Computed values

crystal  symmetry  case  observed  method  result
MgCd2ZnSO3  Pm  -0.8% uniaxial strain along [010]  -  HSE06 hybrid DFT  lattice constant a 5.655 Å; lattice constant b 3.564 Å; lattice constant c 6.263 Å; density 5.192 g/cm³; mean distance to the nearest neighbour 2.076 Å; shortest distance from Mg to its first shell of neighbours 1.989 Å
Cu4TiTe4  I-42m  at 2 GPa  -  r2SCAN meta-GGA  lattice constant a 5.887 Å; lattice constant c 11.95 Å; density 6.514 g/cm³; mean distance to the nearest neighbour 2.551 Å; shortest distance from Cu to its first shell of neighbours 2.530 Å; longest distance from Cu to its first shell of neighbours 2.825 Å
Rb2PdS2  Immm  -  -  r2SCAN meta-GGA  lattice constant a 3.652 Å; lattice constant b 7.366 Å; lattice constant c 9.846 Å; density 4.281 g/cm³; mean distance to the nearest neighbour 2.786 Å; shortest distance from S to its first shell of neighbours 2.390 Å
Zn2TiGeO6  R3  -  -  HSE06 hybrid DFT  lattice constant a 5.043 Å; lattice constant c 13.38 Å; density 5.871 g/cm³; mean distance to the nearest neighbour 1.893 Å
MnAgF6  R-3  -  -  r2SCAN meta-GGA  lattice constant a 5.036 Å; lattice constant c 13.91 Å; density 4.512 g/cm³; mean distance to the nearest neighbour 1.860 Å
VWCr2  Fm-3m  -  -  r2SCAN meta-GGA  lattice constant a 5.915 Å; density 10.87 g/cm³; mean distance to the nearest neighbour 2.561 Å
Ge3STe2  Cm  -  -  r2SCAN meta-GGA  lattice constant a 7.779 Å; lattice constant b 4.068 Å; lattice constant c 9.874 Å; density 5.380 g/cm³; mean distance to the nearest neighbour 2.634 Å; β of the conventional cell 93.66 °
ordered Sc0.5In0.5N  Pmmn  -3% uniaxial strain along [001]  -  r2SCAN meta-GGA  lattice constant a 3.270 Å; lattice constant b 4.650 Å; lattice constant c 6.255 Å; density 6.558 g/cm³; mean distance to the nearest neighbour 2.239 Å; shortest distance from Sc to its first shell of neighbours 2.207 Å
SnS2  Fd-3m  -  SnS2 (P-3m1): density 4.6 g/cm³  HSE06 hybrid DFT  lattice constant a 10.42 Å; density 4.289 g/cm³; mean distance to the nearest neighbour 2.567 Å
NbMnRuIr  F-43m  -0.5% biaxial strain in the (111) plane  -  r2SCAN meta-GGA  lattice constant a 6.208 Å; density 12.25 g/cm³; mean distance to the nearest neighbour 2.683 Å; shortest distance from Ir to its first shell of neighbours 2.683 Å; longest distance from Ir to its first shell of neighbours 2.703 Å; strain normal to the (111) plane 0.371 %
Ba2AuIn3  Cm  -3% biaxial strain in the (001) plane  -  r2SCAN meta-GGA  lattice constant a 11.55 Å; lattice constant b 4.914 Å; lattice constant c 8.327 Å; density 7.501 g/cm³; mean distance to the nearest neighbour 3.072 Å; shortest distance from In to its first shell of neighbours 2.886 Å
BaAg2GeSSe3  P1  -2% uniaxial strain along [100]  -  HSE06 hybrid DFT  lattice constant a 6.366 Å; lattice constant b 6.599 Å; lattice constant c 6.556 Å; density 5.482 g/cm³; mean distance to the nearest neighbour 2.492 Å; shortest distance from S to its first shell of neighbours 2.213 Å
Hf2RhCu3  P4mm  at 4 GPa  -  r2SCAN meta-GGA  lattice constant a 3.292 Å; lattice constant c 8.219 Å; density 12.13 g/cm³; mean distance to the nearest neighbour 2.662 Å; shortest distance from Cu to its first shell of neighbours 2.628 Å; longest distance from Cu to its first shell of neighbours 2.850 Å
SnHfO3  R3m  started as R3m  -  r2SCAN meta-GGA  lattice constant a 5.868 Å; lattice constant c 7.231 Å; density 7.975 g/cm³; mean distance to the nearest neighbour 2.058 Å; shortest distance from Sn to another atom 2.213 Å
Ga3AlP4  R3m  -  -  r2SCAN meta-GGA  lattice constant a 3.860 Å; lattice constant c 37.81 Å; density 3.675 g/cm³; mean distance to the nearest neighbour 2.362 Å
YFe2GeSi  I4mm  +1.5% biaxial strain in the (001) plane  -  DFT (PBEsol)  lattice constant a 3.996 Å; lattice constant c 9.498 Å; density 6.597 g/cm³; mean distance to the nearest neighbour 2.420 Å; shortest distance from Si to its first shell of neighbours 2.240 Å; longest distance from Si to its first shell of neighbours 2.240 Å
ZrSn2S3Se3  P3m1  -0.75% uniaxial strain along [11-20]  -  r2SCAN+D3(BJ)  lattice constant a 3.735 Å; lattice constant c 18.21 Å; density 5.016 g/cm³; mean distance to the nearest neighbour 2.613 Å; shortest distance from Sn to its first shell of neighbours 2.588 Å; longest distance from Sn to its first shell of neighbours 2.687 Å
GaAl2P2As  I-4m2  -  -  r2SCAN meta-GGA  lattice constant a 3.914 Å; lattice constant c 16.59 Å; density 3.405 g/cm³; mean distance to the nearest neighbour 2.386 Å
CdTl4P4S  R3m  -  -  r2SCAN meta-GGA  lattice constant a 4.258 Å; lattice constant c 52.11 Å; density 6.612 g/cm³; mean distance to the nearest neighbour 2.588 Å; shortest distance from S to its first shell of neighbours 2.614 Å; longest distance from S to its first shell of neighbours 2.615 Å
InGa2AlSb2As2  Cm  -1% uniaxial strain along [001]  -  HSE06 hybrid DFT  lattice constant a 14.07 Å; lattice constant b 4.276 Å; lattice constant c 7.317 Å; density 5.165 g/cm³; mean distance to the nearest neighbour 2.530 Å; shortest distance from Al to its first shell of neighbours 2.479 Å
Li3MoO3F3  R3  +2% biaxial strain in the (0001) plane  -  r2SCAN meta-GGA  lattice constant a 5.142 Å; lattice constant c 13.73 Å; density 3.514 g/cm³; mean distance to the nearest neighbour 1.906 Å; shortest distance from F to its first shell of neighbours 1.995 Å; longest distance from F to its first shell of neighbours 2.133 Å
Mg3BN3  P4/mmm  +3% biaxial strain in the (001) plane  Mg3BN3 (tetragonal, high-pressure phase): density 2.8 g/cm³ (calculated from lattice parameters)  HSE06 hybrid DFT  lattice constant a 3.173 Å; lattice constant c 7.770 Å; density 2.670 g/cm³; mean distance to the nearest neighbour 1.749 Å; shortest distance from B to its first shell of neighbours 1.340 Å; longest distance from B to its first shell of neighbours 1.340 Å
stannite Cu2ZnSiTe4  -  at 3 GPa  Cu2ZnSiTe4 (stannite, I-42m) at ambient pressure: density 5.77 g/cm³ (300 K, X-ray); Cu2ZnSiTe4 (tetragonal, I-42m) at ambient pressure: a = 5.98, c = 11.78 Å  HSE06 hybrid DFT  lattice constant a 5.900 Å; lattice constant c 11.77 Å; density 5.926 g/cm³; mean distance to the nearest neighbour 2.533 Å; shortest distance from Si to its first shell of neighbours 2.513 Å; longest distance from Si to its first shell of neighbours 2.513 Å
WRu2Ni  P4/mmm  -1% uniaxial strain along [001]  -  r2SCAN meta-GGA  lattice constant a 3.836 Å; lattice constant c 3.607 Å; density 13.91 g/cm³; mean distance to the nearest neighbour 2.633 Å; shortest distance from Ru to its first shell of neighbours 2.633 Å; longest distance from Ru to its first shell of neighbours 2.712 Å